Computed values

formula; system; method; electron work function [eV]; expt.
C54-titanium disilicide; (001) slab, 8.5-Å-thick slab; MS2; 3.68; TiSi2 (Fddd): work function = 3.95 eV